Simulation summary

Compound & Symmetry & System & Functional & Computed smallest direct gap [eV] & experiment \\
\hline
willemite-II trisilicon tetranitride & - & at 2 GPa & PBE0@PBE & 6.465 & Si3N4 (c (cubic), Fd-3m) at ambient pressure: band gap = 4.8 eV \\
tetragonal PIN (Pb2InNbO6) & P4/mmm & - & HSE06@PBE & 3.369 & - \\
rhombohedral K2TiWO6 & R3m & - & HSE06 & 3.372 & - \\
orthorhombic rubidium tantalate (RbTaO3) & Amm2 & - & HSE06 & 4.431 & - \\
tetragonal ordered AlAs0.5P0.5 & P-4m2 & - & HSE06@PBE & 2.141 & - \\
rocksalt lead monoselenide & - & (111) biaxial strain, ε = +2% & GW (G₀W₀@LDA) & 0.608 & unstrained PbSe (rocksalt, Fm-3m): smallest direct gap = 0.29 eV (300 K) \\
rhombohedral zinc silicon nitride (ZnSiN2) & R3m & - & PBE & 0.583 & - \\
hexagonal GST225 & - & +1% [1-100] uniaxial strain & rev-vdW-DF2 & 0.228 & unstrained Ge2Sb2Te5 (hexagonal, P-3m1): optical gap = 0.5 eV \\